First-principles data

Formula	Space group	Functional	Remark	Net moment [μB per atom]
LiFeV2O7	Cc	r2SCAN+U	-	0.00
NiGaO3	Pnma	r2SCAN+U	the magnetic order is undecided	0.07
Li2Si	I4/mmm	r2SCAN meta-GGA	-	0.00
Sr3LaScAs4	P2_1/m	r2SCAN meta-GGA	-	0.00
beryllium arsenide	I-42d	r2SCAN+rVV10	-	0.00
CrSn3P4	C2/m	r2SCAN+rVV10	-	0.00
BaMn4O12	Im-3m	r2SCAN meta-GGA	-	0.00
Ru2O5	Pbcm	r2SCAN meta-GGA	-	0.00
LaVS4	P4/nbm	r2SCAN+rVV10	-	0.00
Y3TiO6	Cmc2_1	r2SCAN+U	-	0.00
BaFe2TiO6	R-3m	r2SCAN+U	-	0.00
GeO2	Pnma	r2SCAN meta-GGA	-	0.00